Computed values

LiPdSn4 (I4/mcm)
functional: r²SCAN
total magnetic moment per atom: 0.0 μ_B/atom

AgSbS2 (C2)
functional: rev-vdW-DF2
total magnetic moment per atom: 0.0 μ_B/atom

Dy2O2Se (P-3m1)
functional: r²SCAN
remark: 4f moments left out
total magnetic moment per atom: 0.0 μ_B/atom

Na3HO (Pm-3m)
functional: r²SCAN
total magnetic moment per atom: 0.0 μ_B/atom

Pa4N6S (R-3m)
functional: r²SCAN
total magnetic moment per atom: 0.0 μ_B/atom

SbOHF2 (Cc)
functional: r²SCAN
total magnetic moment per atom: 0.0 μ_B/atom

HfK2F6 (P-3m1)
functional: r²SCAN
total magnetic moment per atom: 0.0 μ_B/atom

Li2Si4O9 (R-3)
functional: r2SCAN+rVV10
total magnetic moment per atom: 0.0 μ_B/atom

MoNbC2 (P63/mmc)
functional: r²SCAN
total magnetic moment per atom: 0.0 μ_B/atom

CoNaO2 (R3m)
functional: r2SCAN+U
total magnetic moment per atom: 0.0 μ_B/atom

NbZrAs (Pnma)
functional: r²SCAN
total magnetic moment per atom: 0.0 μ_B/atom

K2CdI2F2 (I4/mmm)
functional: optB86b-vdW
total magnetic moment per atom: 0.0 μ_B/atom

LaLi4AsI4 (I4/mmm)
functional: r2SCAN+rVV10
total magnetic moment per atom: 0.0 μ_B/atom

LaCrC2 (Pnma)
functional: r²SCAN
total magnetic moment per atom: 0.0 μ_B/atom

GeS (Cmcm)
functional: r2SCAN+rVV10
total magnetic moment per atom: 0.0 μ_B/atom

Ta2NaRbO6 (C2/m)
functional: r²SCAN
total magnetic moment per atom: 0.0 μ_B/atom

Ca2SbI (R-3m)
functional: r2SCAN+rVV10
total magnetic moment per atom: 0.0 μ_B/atom

Bi2Pd2Sb (R3m)
functional: r²SCAN
total magnetic moment per atom: 0.0 μ_B/atom

SnPtTe (Pca21)
functional: r2SCAN+rVV10
total magnetic moment per atom: 0.0 μ_B/atom

K3ReO2C4N4 (P-1)
functional: r2SCAN+rVV10
total magnetic moment per atom: 0.0 μ_B/atom

Al2PdTc2 (I4/mmm)
functional: PBE
total magnetic moment per atom: 0.0 μ_B/atom

TiTe (P-6m2)
functional: r²SCAN
total magnetic moment per atom: 0.0 μ_B/atom

ordered Hf0.25Ti0.75Os (Im-3m)
functional: r²SCAN
total magnetic moment per atom: 0.0 μ_B/atom

TiLuO3I (C2/m)
functional: optB86b-vdW
total magnetic moment per atom: 0.0 μ_B/atom